DFT results

| Compound | Symmetry | Case | Theory | Remark | Result |
|---|---|---|---|---|---|
| tetragonal Al2Sc3N5 | No. 139 | - | PET-OMAD-S (machine-learned potential) | without LO-TO splitting | highest Γ-point phonon frequency 778 1/cm |
| Ti3Pt5 | P4/mmm | - | GGA-PBEsol | - | DOS within ~0.2 eV of E_F 0.477 states/eV per atom |
| hexagonal Ir3Co2Ti3 | No. 189 | -1.2% uniaxial strain along [0001] | GGA-PBEsol | - | DOS within ~0.2 eV of E_F 0.962 states/eV per atom; E_strain 1.647 meV per atom; σ (uniaxial, tension positive) -2.981 GPa |
| Y3OsZn2 | P4/mmm | - | r²SCAN | - | incompressibility 81 GPa |